Simulation summary

LaInS2 (R-3m) ((0001) biaxial strain, ε = -3%) was studied in HSE, where its mean electron effective mass equals 0.93 electron masses. Ag2BaNb2O7 (I4/mmm) was studied in evGW0@PBEsol, where its computed band gap equals 2.3 eV.